Crystal	Space group	Theory	Elastic-constant Debye temperature TD [K]	measured
orthorhombic BCo	Pnma, orthorhombic	GGA-PBEsol	780.1	Debye temperature = 696 K (calorimetric, low-temperature specific heat)
monoclinic NiPtZn₃	C2/c, monoclinic	GGA-PBEsol	311.7	-
hexagonal AsFe₃P₂Ti₃	P6̄2m, hexagonal	MACE-MPA-0 (machine-learned potential)	523.8	-
orthorhombic CoGe₂NiTi₂	Pmc2₁, orthorhombic	PET-OMat-S (machine-learned potential)	444.0	-